{"formula": "AlGa₂ScO₆", "sg": "R3, #146", "xc": "SevenNet-l3i5 (machine-learned potential)", "elastic constant C44 [GPa]": 75.60, "Poisson's ratio (Hill)": 0.307, "polycrystalline longitudinal sound velocity [km s⁻¹]": 7.772, "vt (polycrystal) [km s⁻¹]": 4.103, "Debye temperature from elastic constants [K]": 631.0}
{"formula": "AgCo", "sg": "P3̄m1, #164", "xc": "EAM (force field)", "elastic constant C44 [GPa]": 40.74, "Poisson's ratio (Hill)": 0.350, "polycrystalline longitudinal sound velocity [km s⁻¹]": 4.583, "vt (polycrystal) [km s⁻¹]": 2.203, "Debye temperature from elastic constants [K]": 304.0}
{"formula": "Hf₂PbBa₃O₉", "sg": "P4/mmm, #123", "xc": "MACE-MPA-0 (machine-learned potential)", "elastic constant C44 [GPa]": 71.92}
{"formula": "YScGaN3", "sg": "P3m1", "xc": "SevenNet-l3i5 (machine-learned potential)", "elastic constant C44 [GPa]": 77.05, "Poisson's ratio (Hill)": 0.324, "polycrystalline longitudinal sound velocity [km s⁻¹]": 7.125, "vt (polycrystal) [km s⁻¹]": 3.639, "Debye temperature from elastic constants [K]": 529.2}